Calculated properties

| formula | system | functional | remark | cant angle of the chains from the surface normal [degrees] |
|---|---|---|---|---|
| unmodified molybdenum (110) | ordered monolayer of the alkyne C14H26 (R-C≡CH → RCC* + ½ H2, R = dodecyl), 3.58 × 10¹⁴ molecules/cm², 1 per cell | rev-vdW-DF2 | this kind of calculation missed its lab check; such tilts were far too large | 49 |
| unmodified tungsten (110) | ordered monolayer of the phosphonic acid C10H6F17O3P (R-PO(OH)2 → RPO3H* + ½ H2, R = 1H,1H,2H,2H-perfluorodecyl), 2.36 × 10¹⁴ molecules/cm², 1 per cell | rev-vdW-DF2 | this kind of calculation missed its lab check; such tilts were far too large | 54 |
| bare anatase TiO2(101) | ordered monolayer of the thiol C12H10S (R-SH → RS* + H*, R = biphenyl-4-yl, H* on a surface anion), 2.58 molecules per nm², 1 per cell | rev-vdW-DF2 | this kind of calculation missed its lab check; such tilts were far too large | 58 |
| bare monoclinic HfO2(-111) | ordered monolayer of the phosphonic acid C18H39O3P (R-PO(OH)2 → RPO3H* + H*, R = octadecyl, H* on a surface anion), 2.29 molecules per nm², 1 per cell | rev-vdW-DF2 | this kind of calculation missed its lab check; such tilts were far too large; protons moved, so the layer isn't quite the equation's product | 67 |
| unmodified copper (111) | ordered monolayer of the amine C10H6F17N (R-NH2 → RNH2*, R = 1H,1H,2H,2H-perfluorodecyl), 2.6 × 10¹⁴ molecules/cm², 1 per cell | rev-vdW-DF2 | this kind of calculation missed its lab check; such tilts were far too large | 49 |
| bare α-Al2O3(0001) | ordered monolayer of the thiol C11H24OS (R-SH → RS* + H*, R = 11-hydroxyundecyl, H* on a surface anion), 5.11 molecules per nm², 1 per cell | rev-vdW-DF2 | this kind of calculation missed its lab check; such tilts were far too large | 29 |
| unmodified gold (111) | ordered monolayer of the thiol C10H5F17S (R-SH → RS* + ½ H2, R = 1H,1H,2H,2H-perfluorodecyl), 2.29 × 10¹⁴ molecules/cm², 1 per cell | rev-vdW-DF2 | this kind of calculation missed its lab check; without the metal adatoms that real thiolates bind; such tilts were far too large; without the herringbone reconstruction | 58 |
| bare (1̄11)-oriented monoclinic ZrO₂ surface | ordered monolayer of the thiol C4H10S (R-SH → RS* + H*, R = butyl, H* on a surface anion), 2.25 × 10¹⁴ molecules/cm², 1 per cell | rev-vdW-DF2 | this kind of calculation missed its lab check; such tilts were far too large | 86 |
| bare Ru(0001) | ordered monolayer of the phosphonic acid C12H24F3O3P (R-PO(OH)2 → RPO3H* + ½ H2, R = 12,12,12-trifluorododecyl), 3.97 molecules per nm², 1 per cell | rev-vdW-DF2 | this kind of calculation missed its lab check; such tilts were far too large | 45 |
| α-cristobalite SiO₂(101) slab with a single-silanol surface coverage of 4.9 per nm² | ordered monolayer of the silanetriol C11H26O4Si (O-H* + R-Si(OH)3 → O-Si(OH)2R* + H2O, R = 11-hydroxyundecyl), 2.45 × 10¹⁴ molecules/cm², 1 per cell | rev-vdW-DF2 | this kind of calculation missed its lab check; such tilts were far too large; the silanes aren't cross-linked | 63 |
| unmodified cobalt (0001) | ordered monolayer of the amine C8H19N (R-NH2 → RNH2*, R = octyl), 4.76 × 10¹⁴ molecules/cm², 1 per cell | rev-vdW-DF2 | this kind of calculation missed its lab check; such tilts were far too large | 33 |